DFT results

Task: estimate the r²SCAN+rVV10 result for the reaction Si-H + H2S → Si-SH + H2 of one molecule with one Si-H bond in a-Si:H (10% H, H₁₂Si₁₀₈ cell) (mean over 3 typical bonds) (remark: barely checked against measurements; a learned potential made the glass; probably about 0.2 eV too low, to judge by coupled cluster on molecules; at some sites it includes the molecule's move from another atom, where it may react more easily).
Answer: barrier height from the molecule's lowest-energy configuration adjacent to the bond 1.40 eV

Q: What does DFT (PBEsol) give for amorphous W60Si15N25 (melt-quenched) (remark: a learned potential made the glass)?
A: The separation of the closest pair of Si atoms is 2.39 angstrom, the closest Si···N contact is 1.79 angstrom, the closest Si···W contact is 2.36 angstrom, the separation of the closest pair of N atoms is 2.38 angstrom, the closest N···W contact is 1.90 angstrom and the separation of the closest pair of W atoms is 2.52 angstrom.

Q: What does r²SCAN+rVV10 give for a polar o-phase (Pca21) ZrO₂ (001) film with 6 layers of metal ions and vacuum on both sides (polar axis c, 1×2 cell, with 1 × (O²⁻ added on the positive face and O²⁻ taken off on the negative face) per 53 Å² cell) (remark: not checked against measurements; it may have no barrier to the lower form; only metastable)?
A: The abs. IP polar displacement, cations vs. anions, film center is 0.020 angstrom.

Q: What does r²SCAN+rVV10//rev-vdW-DF2 give for the reaction MoH2Cp2* → MoH2(Cp)* + (Cp)* on Si-terminated tetragonal MoSi2(112) precovered with 19.4 Mo per nm² (1.65 nm² cell) (remark: the same calculation in rev-vdW-DF2 missed its lab check on clean surfaces' barriers; an adsorbate's ring lies on the surface, and has nearly left its metal; an adsorbed state may be short-lived; the surface itself rearranges; DFT didn't follow the whole path)?
A: The Ea from the adsorbed reactant is 0.55 eV.